Calculated properties

Crystal, Space group, System, Theory, Result
CoRb2I4, P21/m, -, WC, largest local magnetic moment (spin contribution) 2.327 Bohr magnetons
Ba4AuAg2, C2/m, "(010) surface, 12.0 Å film", DFT-r2SCAN, average nearest-neighbor distance 3.142 Å; height difference between the highest and lowest nuclei in the film 9.998 Å; minimum distance between any two atoms 2.864 Å